DFT results

| formula | space group | method | result | lab value |
|---|---|---|---|---|
| tetragonal BaNiS2 | #129 | r2SCAN | density 4.82 g/cm³; energy relative to competing phases 22 meV/atom; atomization energy per atom 4.58 eV/atom; Fermi-level density of states 0.30 per eV per atom | density = 4.94 g/cm³ (tetragonal, single crystal, directly measured density) |
| Li2CuN | P6/mmm | r2SCAN | density 3.54 g/cm³; energy relative to competing phases 35 meV/atom; atomization energy per atom 3.29 eV/atom; Fermi-level density of states 0.04 per eV per atom | - |
| cubic Ba2TaSbO6 | #225 | r²SCAN+rVV10 | density 7.31 g/cm³; energy relative to competing phases 119 meV/atom; atomization energy per atom 6.05 eV/atom | - |
| LuB6 | Pm-3m | r2SCAN | density 5.92 g/cm³; energy relative to competing phases 100 meV/atom; atomization energy per atom 6.26 eV/atom; Fermi-level density of states 0.11 per eV per atom | density = 5.74 g/cm³ (X-ray) |